Task: estimate the r2SCAN ΔSCF on r2SCAN+rVV10 geometries result for a Fe atom (in C5H5FeO3; bonded to 3 C, and to 2 O of the surface) of the adsorbed product of the step O-Fe(C5H5)* + O3 → O-Fe(C5H5O3)* (earlier: FeCp2 binds at O-H and loses Cp as CpH) on OH-terminated α-cristobalite SiO$_{2}$(101) bearing 4.9 single Si–OH groups per square nanometer (adsorbed at an areal density of 0.61/nm²) (remark: its lab check passed, but had no case like this; its calibration, in a metal, may not carry over; the product may have lower forms; less sure, as electrons probably drifted into a level that the hole pulls down; about the mean of a spin-split line; less sure for a transition metal in a compound).
Answer: Fe 2p3/2 binding energy (referenced to the vacuum level of the adsorbate-free surface, calibrated to one measured line) 714.25 eV